Simulation summary

tetragonal Pr2Fe2O3S2 in I4/mmm, No. 139 | r2SCAN | mean atoms-in-molecules (AIM) charge on Pr: 2.14 e | mean atoms-in-molecules (AIM) charge on Fe: 1.19 e | mean atoms-in-molecules (AIM) charge on O: -1.37 e | mean atoms-in-molecules (AIM) charge on S: -1.28 e
monoclinic Rb2U3NpO12 in C2/m, No. 12 | r²SCAN+U | ΔHf: -3.10 eV/atom
rhombohedral CaZn9In2 in R-3m, No. 166 | r2SCAN | unscreened Drude plasma energy: 5.99 eV | smallest principal value of unscreened ħω_p: 5.46 eV | energy of the lowest-lying plasmon: 11.68 eV | plasmonic quality factor −ε1/ε2 at 633 nm: 0.71 | total solar absorptance of an opaque surface: 21 % | luminous transmittance T_lum for a 10 nm thin film: 10 %
Rb3Sn2I5Cl2 in I4/mmm | r²SCAN+rVV10 | minimum Sn–Cl interatomic distance: 2.65 Å | minimum Sn–I interatomic distance: 3.09 Å | minimum Rb–Cl interatomic distance: 3.14 Å | minimum Rb–I interatomic distance: 3.78 Å
tetragonal CrPdPt2 in P4/mmm, No. 123 | r2SCAN | Cr-projected spin moment magnitude from a calculation with spin-orbit coupling: 3.30 Bohr magnetons
monoclinic Ni5Rh5Pt2 in C2/m, No. 12 | r2SCAN | mean atoms-in-molecules (AIM) basin volume for Ni: 10.4 Å^3 | mean atoms-in-molecules (AIM) basin volume for Rh: 14.2 Å^3 | mean atoms-in-molecules (AIM) basin volume for Pt: 16.1 Å^3
Rb5K3H8 in R-3m | r²SCAN+rVV10 | ΔHf: -0.28 eV/atom
orthorhombic Mg4AgIn2 in Cmmm, No. 65 | r2SCAN | mean atoms-in-molecules (AIM) basin volume for Mg: 8.4 Å^3 | mean atoms-in-molecules (AIM) basin volume for Ag: 42.3 Å^3 | mean atoms-in-molecules (AIM) basin volume for In: 41.0 Å^3